{"formula": "Fe6Ga2Al", "sg": "C2/m", "xc": "r2SCAN", "magnetic moment [μB/atom]": 1.7}
{"formula": "SmPtP", "sg": "P-6m2", "xc": "r2SCAN", "remark": "4f moments left out", "magnetic moment [μB/atom]": 0.0}
{"formula": "Li2Ga7", "sg": "R3m", "xc": "r2SCAN", "magnetic moment [μB/atom]": 0.0}
{"formula": "Cu2ZnGeSe2S2", "sg": "C2", "xc": "r2SCAN", "magnetic moment [μB/atom]": 0.0}
{"formula": "Ni3Ru2", "sg": "Cmcm", "xc": "r2SCAN", "remark": "the magnetic order is undecided", "magnetic moment [μB/atom]": 0.5}
{"formula": "K2BaNb2O7", "sg": "I4/mmm", "xc": "r2SCAN", "magnetic moment [μB/atom]": 0.0}
{"formula": "TlBO3", "sg": "R-3c", "xc": "HSE06", "magnetic moment [μB/atom]": 0.0}
{"formula": "Bi8In4TaNb3O28", "sg": "P2/m", "xc": "HSE06", "magnetic moment [μB/atom]": 0.0}